Simulation summary

DFT-HSE06 predicts that a missing O atom in Ba3BO3P (space group P63/mmc, hexagonal) (remark: further charges may be stable) has a (2+/1+) thermodynamic transition level above the valence band edge of 0.21 eV, a (2+/1+) thermodynamic transition level below the conduction band edge of 2.06 eV, a (1+/0) thermodynamic transition level above the valence band edge of 0.83 eV and a (1+/0) thermodynamic transition level below the conduction band edge of 1.44 eV. DFT-HSE06 predicts that a BiAsTe3(1 0 -2) slab (space group P21/m, monoclinic) (outermost layer Te, subsurface BiTe, As and Te, from the bulk band edges) has an electron affinity of 4.48 eV.